Calculated properties

* surface reaction Ru(cyclo[CH2CHCHCHCHCH])(CO)3_ads → Ru(CO)3_ads + cyclo[CH2CHCHCHCHCH]_ads on Ru(10-11): optB88-vdW//rev-vdW-DF2 (remark: the same calculation in rev-vdW-DF2 missed its lab check; the barrier may be too low, as DFT didn't follow the whole path) activation barrier relative to the adsorbed reactant 0.09 eV